Computed values

Calculations on a Ge_Ti center in CdI2-type TiTe2 (site fraction 1/9) with r2SCAN+D3(BJ)+SOC yield an electronic density of states near the Fermi level (within about 0.4 eV) of 0.431 states/eV per atom.